Calculated properties

[r2SCAN on HSE06 geometries] rutile TiO2, Mg–F complex (Mg_Ti–F_O), charge 0, spin 1/2, about C1 symmetry, nucleus: O with 3 Ti at 1.93 to 2.06 Å, 2.69 Å from the atom with the most spin, mean of 2 alike (remark: this charge is never the stable one; in a test radical the isotropic part was over 25% off the all-electron value): isotropic hyperfine interaction with the oxygen-17 nucleus = -10.4 MHz, anisotropic ¹⁷O hyperfine coupling constant b (A∥ = a + 2b) = -7.91 MHz
[r2SCAN ΔSCF on r2SCAN+rVV10 geometries] β-Si3N4(0001) slab with 6.0 F and 6.0 NH per nm² on its surface, O atom (bonded to C and Hf; accepting an H bond from N; one of 4 alike) of intact adsorbed Hf(OMe)4, coverage 0.67 per nm² (remark: its lab check passed, but had no case like this; at best metastable, as a reacted form is lower): O 1s core-level binding energy (CLBE, from the surface's pre-adsorption vacuum level, aligned to one measured peak) = 536.31 eV
[r2SCAN] heavily Sn-doped AlN (P6₃mc) at a doping level of 6.7×10²⁰ cm⁻³ (1.39% of Al replaced), periodic array of neutral dopants, at the undoped r2SCAN lattice, no spin-orbit coupling (remark: not checked against measurements): computed average energy of the spin-majority Sn s gap state, referenced to the valence-band maximum = 3.69 eV, computed lower edge of the majority-spin Sn s in-gap level relative to the valence band maximum = 3.59 eV, computed E_top of the majority-spin Sn s gap level − E_VBM = 3.72 eV, occupation of the majority-spin Sn s level in the band gap = 100 %, percentage of the majority-spin Sn s in-gap level residing on the Sn atom = 31 %
[PBEsol on HSE06 geometries] hexagonal La2O3 [P-3m1], Co on La's site, charge 0, spin 2, about Cs symmetry, nucleus: La with 7 O at 2.36 to 2.73 Å, 3.9 Å from the atom with the most spin, mean of 2 alike (remark: hardly checked against measurements for such a metal; the isotropic part lacks core polarization): isotropic hyperfine constant a_iso of ¹³⁹La = 4.72 MHz, b(¹³⁹La) (A∥ = a_iso + 2b) = 1.00 MHz
[r2SCAN+rVV10] β-Ga2O3(010) hydroxylated to 5.8 terminal OH and 5.8 bridging OH per nm², etch step *Ga + *OH + HF(g) + HF(g) → *Ga-F + HF(g) + H2O(g) (HF turning OH into H2O, with a second HF as the proton's relay), 1.37 nm² cell (remark: not checked against measurements; a higher saddle may lie on the way; the saddle covers only a later part of the step): energy barrier measured from the path's initial state = 0.15 eV, ΔE‡ measured from the separated reactants = -1.59 eV
[DD-r2SCAN] monoclinic ZrO2 [No. 14], Zr-site Pb (Pb_Zr), net spin 1 μB at charge -1 and 0 μB at charge -2 (remark: one charge is never the lowest (negative U); the host also self-traps holes; such values missed their lab check): vertical emission energy for radiative hole capture at charge state -2 = 2.25 eV, optical ionization energy (vertical) for hole detrapping from charge -1 = 4.34 eV
[harmonic transition-state theory on RPBE//rev-vdW-DF2] the reaction CH3OH* → CH2OH* + H* on Ir(211) precovered with 1.6 (MeCp) per nm², 1.82 nm² cell (remark: any barrier to entering the layer is left out): log10 of the probability of reaction per impinging gas molecule at 300 °C, provided the layer does not block it = -8.5
[a mean-field microkinetic model on r2SCAN+rVV10//rev-vdW-DF2 (worse than guessing on published processes)] three-step thermal ALD of ScSi on Sc,Si-terminated ScSi (010) (c < a < b) with ScBr3 first, SiHCl3 second and H2 third, doses: 10 Pa for 2 s then 100 Pa for 10 s then 100 Pa for 10 s, with 5 s purges (remark: this model missed its lab check; depends on steps whose barriers are unknown; the model has no silicide that is richer in Si; some by-products' volatility is assumed; saturation is unsure, as dense layers rebuild the surface): bottom of the ALD process temperature window, scan of 50–400 °C = 400 °C, T_max of the ALD window (temperature scan from 50 to 400 °C) = 400 °C
[HSE06-D3(BJ)//r2SCAN+rVV10] HfF4(-111) surface, reaction Hf(hfac)* + 3 F* → Hf vacancy + HfF3(hfac)(g) at a top Hf atom (originally bonded to 6 F), 1.78 nm² cell (remark: not checked against measurements): desorption energy of the volatile etch product = 3.15 eV
[rev-vdW-DF2] RuO4 adsorbed on Ru/Si-terminated CsCl-type RuSi(110) precovered with 4.1 I per nm², 0.97 nm² cell (remark: the surface itself rearranges; the layer rearranges into a higher form than its reference, and a lower one may exist): shortest bond between an Ru atom of the adsorbate and an Ru atom of the surface = 2.37 Å, minimum bond length from adsorbed-species ruthenium to surface silicon = 2.88 Å, minimum bond length from adsorbed-species oxygen to surface silicon = 1.67 Å, minimum bond length from adsorbed-species oxygen to surface ruthenium = 2.23 Å, longest Ru–O bond in the adsorbed species = 2.10 Å
[PBEsol ΔSCF on r2SCAN+rVV10 geometries] pristine Co(0001), Si atom (bonded to 2 H, and to 3 Co of the surface; one of 2 alike) of intact adsorbed Si2H6, coverage 1.19 per nm² (remark: not checked against measurements; partly dissociated, with a bond stretched by over 18%; at best metastable, as a reacted form is lower): Si 2p3/2 binding energy shift with respect to Si bound to 3 H and another Si in gaseous Si2H6 (adsorbate-free surface's work function added) = -1.63 eV
[rev-vdW-DF2] CH3I* → CH3* + I* over the clean Al-terminated D023-ZrAl3(110) surface (remark: not checked against measurements): ΔE of reaction with adsorbates at infinite separation = -1.86 eV